Simulation summary

Within transition-state theory on r2SCAN+rVV10, Au_1 on Cu(100) (remark: this method missed its lab check on barriers) is found to have an adatom hop rate per path along the easy diffusion direction at 25 °C of 140 s⁻¹, an adatom hop rate per path along the easy diffusion direction at 100 °C of 15000 s⁻¹, an adatom hop rate per path along the easy diffusion direction at 250 °C of 3.2e+06 s⁻¹ and an adatom hop rate per path along the easy diffusion direction at 400 °C of 6.3e+07 s⁻¹. C_{O} in monoclinic ZrO₂ [P2₁/c, monoclinic] (charge +2, spin 1, on the O site with 3 Zr at a mean 2.09 Å, about C1 symmetry, nucleus: Zr with 6 O at 2.03 to 2.32 Å and 1 C at 2.44 Å, 2.44 Å from the atom with the most spin) was studied in HSE06 (remark: this charge is never the stable one; the ground state is unsure; the isotropic part is numerically unsure by about 3 MHz; the isotropic part lacks core polarization), where its ⁹¹Zr Fermi contact term A_iso equals -26.5 MHz. Within rev-vdW-DF2, Ga substitutional at the Sn site of freestanding single-layer 1T-SnSe₂ (remark: a carrier spreads over the cell; a lower bound, as the guest's own compounds aren't counted; not checked against measurements) is found to have an E_f(q = 0), Sn-rich, μ_Ga = μ(solid Ga) of 0.70 eV and an E_f(q = 0), Se-rich, μ_Ga = μ(solid Ga) of -0.11 eV. the SiH* adlayer on Mo–Si-terminated tetragonal MoSi₂(110) (1.25 nm² cell) was studied in r2SCAN+rVV10//rev-vdW-DF2 (remark: not checked against measurements), where its E_form per adsorbate (mean, 0.8 nm⁻², reference states SiH₄(g), H₂(g)) equals -0.79 eV, its E_form per adsorbate (mean, 2.4 nm⁻², reference states SiH₄(g), H₂(g)) equals -0.65 eV, its E_form per adsorbate (mean, 5.6 nm⁻², reference states SiH₄(g), H₂(g)) equals -0.63 eV, its E_form per adsorbate (mean, 8.0 nm⁻², reference states SiH₄(g), H₂(g)) equals -0.61 eV, its E_form per adsorbate (mean, 12.0 nm⁻², reference states SiH₄(g), H₂(g)) equals -0.50 eV and its E_form per adsorbate (mean, 12.8 nm⁻², reference states SiH₄(g), H₂(g)) equals -0.40 eV. Within scalar-relativistic CCSD(T), an isolated neutral Br–Xe atom pair (lowest electronic state found, relative to the separate atoms) (remark: not checked against measurements) is found to have an interaction energy ΔE_int at 1.4 Å of 55.69 eV, an interaction energy ΔE_int at 1.5 Å of 38.99 eV, an interaction energy ΔE_int at 1.6 Å of 27.52 eV, an interaction energy ΔE_int at 1.8 Å of 14.05 eV, an interaction energy ΔE_int at 2 Å of 7.056 eV and an interaction energy ΔE_int at 2.2 Å of 3.424 eV. Cᵢ in α-GeSe (with the pure elements as reservoirs) was studied in rev-vdW-DF2 with HSE06 band edges (remark: a lower state may be missing; not checked against measurements), where its defect formation enthalpy with the Fermi energy at midgap equals 3.31 eV and its favored charge state for the Fermi level at the gap center equals -2 e. the gas-phase ion-pair formation e⁻ + 1-C4H8 → CH3CH2CHCH⁺ (rearranged) + H⁻ + e⁻ (parent molecule: 1-butene) was studied in CCSD(T)//ωB97X-D3(BJ) (remark: not checked against measurements), where its 0 K thermochemical limit for the reaction equals 11.24 eV. Within LDA, wurtzite-structure AlN with 4.17% of its cation sites occupied by Nd (stress-free, one quasi-random Al46Nd2N48 cell) (remark: not checked against measurements) is found to have a cell parameter a of 3.120 Å and a cell length c of 4.989 Å. The reaction O-HfCl3* + H2O → O-HfCl2(OH)* + HCl (co-reactant's ligand exchange; following O-H* + HfCl4 → O-HfCl3* + HCl; the grafted Hf is bonded to two O and one OH of the surface) on OH-terminated amorphous Ta₂O₅ (4.7 OH/nm²) (1.27 nm² cell) was studied in transition-state theory on RPBE//r2SCAN+rVV10 (remark: r2SCAN+rVV10 missed its lab check on barriers; a lower path may exist; one patch of a glass that a learned potential made; other bonds change too; the barrier may be largely the molecule's release from another site; the products lie above the transition state), where its log10 of the rate coefficient in s⁻¹ for crossing the barrier out of the adsorbed state at 300 °C equals 7.6 and its log10 of the rate coefficient in s⁻¹ for crossing the barrier out of the adsorbed state at 400 °C equals 8.4. The reaction O-H* + Ge2H6 → O-GeH3* + GeH4 on dried amorphous SiO2, with strained, exposed Si and 1.4 free OH per nm² (1.45 nm² cell) was studied in rev-vdW-DF2//r2SCAN+rVV10 (remark: r2SCAN+rVV10 missed its lab check on barriers; one patch of a glass that a learned potential made; the slab has a lower form), where its activation barrier from the adsorbed state equals 2.01 eV and its transition-state energy relative to the separated reactants equals 1.54 eV. a 4-atom Ir cluster on bare rutile TiO2(110) (unreacted with the surface) was studied in HSE06+D3(BJ)//r2SCAN+rVV10 (remark: the same calculation in r2SCAN+rVV10 missed its lab check; depends on the slab's thickness), where its energy of the heaped or upright form less the flat-lying form equals -0.04 eV. a wurtzite GaN(0001) film sandwiched between two Al(111) electrodes under short-circuit boundary conditions (8 cation planes thick, fcc Al strained to fit the film, single domain, planes counted from the interface that the polarization points away from) was studied in r2SCAN+rVV10 (remark: not checked against measurements; an electrode reconstructed; an interface reacted), where its layer-resolved density of states at EF for cation layer 1 equals 0.032 per eV per cation, its layer-resolved density of states at EF for cation layer 2 equals 0.0020 per eV per cation, its layer-resolved density of states at EF for cation layer 3 equals 0.00026 per eV per cation, its layer-resolved density of states at EF for cation layer 4 equals 5.8e-05 per eV per cation, its layer-resolved density of states at EF for cation layer 5 equals 0.00014 per eV per cation and its layer-resolved density of states at EF for cation layer 6 equals 0.00096 per eV per cation. A C atom (bonded to O and 2 C; one of 6 alike) of gaseous tris(acetylacetonato)aluminium (Al(acac)3) (isolated molecule) was studied in HSE06 ΔSCF on r2SCAN+rVV10 geometries (remark: its lab check passed, but lacked some of these elements), where its binding energy Eb of the carbon 1s level with respect to the vacuum level on a scale anchored to one measured peak equals 292.31 eV and its XPS chemical shift of C 1s vs. C bonded to 4 H in CH₄(g) equals 1.47 eV. Nb on Si's site in ZrSiO4 [I41/amd] was studied in DD-RSH-CAM (remark: this method missed its lab check on levels), where its zero-phonon line (ZPL) for hole capture at q = 0 equals 5.61 eV, its dFC (hole capture, initial charge state 0) equals 1.25 eV, its average phonon energy for hole capture in charge state 0 equals 90 meV, its lower limit of the Huang-Rhys parameter for hole capture at q = 0 equals 13.9, its classical activation energy for non-radiative capture of a hole by the defect with charge 0 equals 3.79 eV and its photoluminescence peak energy for radiative recombination of a valence-band hole with the defect in charge state 0 equals 4.36 eV. Within ωB97M-V//ωB97X-D3(BJ), gaseous Li (name: lithium atom) (remark: not checked against measurements) is found to have an AIE of 5.35 eV. An O atom (in C6O6W; bonded to C; 4.3 Å above the adsorbate-free surface's top heavy atom; one of 4 alike) of reacted W(CO)6 (turned into C6H2NO6W (with NH2 from the slab, on Si)) on β-Si3N4(0001) with 6.0 NH2 and 6.0 NH per nm² (coverage 0.67 per nm²) was studied in r2SCAN ΔSCF on r2SCAN+rVV10 geometries (remark: its lab check passed, but had no case like this; other products may be lower), where its O 1s core-level binding energy (CLBE, from the surface's pre-adsorption vacuum level, aligned to one measured peak) equals 537.23 eV. Within LAK on r2SCAN geometries, an O atom (bonded to 4 Ga; to 3 Ga without the defect; 3.07 Å from the defect) at an O vacancy holding one H (charge -1; as H on metal; the missing O was bonded to 3 Ga; nearest metals Ga at 1.1 Å, Ga at 1.6 Å, Ga at 2.5 Å, Ga at 3.1 Å and Ga at 3.4 Å) in non-crystalline Ga₂O₃ (remark: such values missed their lab check; a learned potential made the glass; metals trap two of the electrons, and in HSE06 such forms are almost never as stable as charge +1) is found to have a ¹⁷O QCC (C_Q) of -2.21 MHz. Within optB88-vdW//rev-vdW-DF2, the reaction SiOC(CH3)(CHC(CH3)(O))* → acac* + Si* on Mo(111) (acac: acetylacetonate) (remark: the same calculation in rev-vdW-DF2 missed its lab check; the barrier may be too low, as DFT didn't follow the whole path) is found to have a barrier height from the adsorbed reactant to the transition state of 0.44 eV. Within HSE06 on r2SCAN+rVV10 geometries, a (110) superlattice of perovskite SrTiO3 and BaTiO3 (3 and 1 cation planes in turn, stress-free) (remark: not checked against measurements) is found to have an excess energy over a mechanical mixture of 0.75 perovskite SrTiO₃ and 0.25 perovskite BaTiO₃ of 17.7 meV per formula unit. B_{Hf} in monoclinic HfO₂ [P2₁/c, monoclinic] (charge -1, C1 symmetry, local vibrational mode: the highest of 3) was studied in HSE06 at r2SCAN's lattice (remark: its lab check passed, but had no case like this), where its wave number within the harmonic approximation equals 1312 cm⁻¹. Within RPBE, ScRu2 [P63/mmc] (remark: not checked against measurements) is found to have a total Fermi surface area, summed over both spins of 30.0 Å⁻², a Fermi velocity averaged over the Fermi surface of 3.13 ×10⁵ m/s and a DOS at EF of 1.18 states/(eV atom). A surface Ir atom (bonded to O and 9 Ir, and to Mg of the adsorbate; 1.3 Å below the adsorbate-free surface's top heavy atom) beside intact adsorbed MgCp2 on Ir(111)-(2×2)-O (θ = 1/4, fcc sites) (coverage 0.98 per nm²) was studied in r2SCAN+rVV10 (remark: partly dissociated, with a bond stretched by over 18%), where its internuclear distance of the iridium-oxygen bond equals 2.14 Å, its d_min(Ir–Ir) equals 2.63 Å, its longest Ir–Ir bond length equals 2.84 Å and its distance from surface Ir to the bonded Mg atom of the adsorbate equals 2.64 Å. Within PBEsol on HSE06 geometries, an As vacancy (charge +1; 1.9 Å into the In0.5Ga0.5As from the interface; nearest its centre are In at 2.3 Å, Ga at 2.6 Å and In at 3.1 Å) in a stack of cation-terminated In₀.₅Ga₀.₅As(001)/Al₂O₃ heterostructure (remark: atoms' shifts narrowly missed their lab check; one small model of the interface; the alloy is an ordered stand-in) is found to have a defect-induced initial-state ΔEB(O 1s) for one atom at a distance of 3.5 Å from the defect center of -0.21 eV, a defect-induced initial-state ΔEB(As 3d) for one atom at a distance of 3.8 Å from the defect center of -0.43 eV, a defect-induced initial-state ΔEB(As 3d) for one atom at a distance of 4.0 Å from the defect center of 0.04 eV, a defect-induced initial-state ΔEB(As 3d) for one atom at a distance of 4.1 Å from the defect center of 0.22 eV, a defect-induced As 3d XPS binding energy shift in the initial-state approximation, averaged over 2 atoms located 4.2 Å from the center of the defect of 0.21 eV and a defect-induced initial-state ΔEB(O 1s) for one atom at a distance of 4.2 Å from the defect center of -0.23 eV. Aniline adsorbed on fluorine-functionalized amorphous Al₂O₃ at a coverage of 7.2 F/nm² (1.11 nm² cell) was studied in r2SCAN+rVV10 (remark: includes a rearrangement of the surface; one patch of a glass that a learned potential made; the slab has a lower form), where its shortest N–Al distance between the molecule and the surface (N in the molecule, Al in the surface) equals 2.03 Å, its Δd_max(N–C)/d0 upon adsorption equals 5 % and its net Bader charge on the adsorbed molecule equals 0.07 e.